Computed values

M11 run on rock-salt PbSe [Fm-3m], +4.5% shear strain between [110] and [001] finished: computed band gap = 4.46 eV [measured: unstrained PbSe (halite, Fm-3m): band gap 0.27 eV]
r2SCAN run on Cd4Zn3S5Te2 [R3m, #160], at 3 gigapascals finished: computed band gap = 0.00 eV
HSE06 run on GaBP2 [Pmc21] finished: computed band gap = 0.98 eV
HSE06 run on SrCuP [P-6m2] finished: computed band gap = 0.00 eV
HISS run on Ta2TiVC4 [Pmm2] finished: computed band gap = 0.00 eV
optB88-vdW run on AgCu5 [R32, #155] finished: computed band gap = 0.00 eV
r2SCAN run on ZrAuCu4 [F-43m, #216], under biaxial strain of +1.6% in the (111) plane, other dimensions fixed finished: computed band gap = 0.00 eV
HSE06 run on ZrNbN2 [C2/m, #12] finished: computed band gap = 0.00 eV